- Si(100)-(2×1), with one Br on each dimer atom, after replacing 3.4 Br per nm² by F, 1.18 nm² cell: r2SCAN+rVV10 (remark: from a provisional projection) baseline mean ICOHP per surviving Si–Si back bond, prior to modification, surface Si that goes on to bond 1 added F -5.28 eV, average back-bond ICOHP to Si after surface modification (unbroken bonds, surface Si with 1 added F) -5.42 eV
- CoSi2(111) with Si–Co–Si trilayer termination and 24.6 O atoms nm⁻² adsorbed on the initially clean surface, periodic surface cell, 1.10 nm² in area: r2SCAN+rVV10 (remark: a rebuilt layer, which a real surface needn't reach; from a provisional projection; the slab may be too thin) avg. ICOHP (Co–Si back bonds, intact), before modification, surface Co binding 1 added O -2.12 eV, ⟨ICOHP⟩ of intact Co–Si backbonds, after modification, surface Co with 1 added O -2.61 eV